{"compound": "tetragonal In7IrAs8S32", "space_group": "I-4", "method": "r2SCAN+rVV10", "formation enthalpy [eV per atom]": -0.26}
{"compound": "monoclinic NaLaMgTeO6", "space_group": "P21/m", "method": "HSE06+D3", "formation enthalpy [eV per atom]": -2.38}
{"compound": "orthorhombic ZrSnO4", "space_group": "Cmmm", "method": "r²SCAN", "formation enthalpy [eV per atom]": -2.76}
{"compound": "monoclinic ordered MgSnAs0.5P1.5", "space_group": "C2", "method": "r²SCAN", "formation enthalpy [eV per atom]": -0.41}
{"compound": "tetragonal Nb3S2", "space_group": "I4/mmm", "method": "LDA", "formation enthalpy [eV per atom]": -0.85}
{"compound": "monoclinic CrVSe3", "space_group": "P21/m", "method": "r2SCAN+rVV10", "formation enthalpy [eV per atom]": -0.92}
{"compound": "K2Te3", "space_group": "Pnma", "method": "r2SCAN+rVV10", "formation enthalpy [eV per atom]": -0.86}
{"compound": "tetragonal TaPt4", "space_group": "I4/m", "method": "r2SCAN+rVV10", "formation enthalpy [eV per atom]": -0.60}
{"compound": "δ-Cr", "method": "r²SCAN", "formation enthalpy [eV per atom]": 0.35}
{"compound": "triclinic AsTeS2", "space_group": "P1", "method": "vdW-DF3-opt2", "formation enthalpy [eV per atom]": -0.03}
{"compound": "Ba3Cd2As4", "space_group": "C2/m", "method": "r²SCAN", "formation enthalpy [eV per atom]": -1.05}
{"compound": "rhombohedral RbIn", "space_group": "R-3m", "method": "r2SCAN+rVV10", "formation enthalpy [eV per atom]": -0.16}
{"compound": "hexagonal GdMgNi3B", "space_group": "P6/mmm", "method": "r2SCAN+rVV10", "formation enthalpy [eV per atom]": -0.37}
{"compound": "TlInS", "space_group": "P31m", "method": "r2SCAN+rVV10", "formation enthalpy [eV per atom]": -0.42}
{"compound": "tetragonal ordered AgGa0.5Al0.5S2", "space_group": "I-4", "method": "r²SCAN", "formation enthalpy [eV per atom]": -0.77}
{"compound": "cubic antiperovskite K3OBr", "method": "r²SCAN", "formation enthalpy [eV per atom]": -1.50}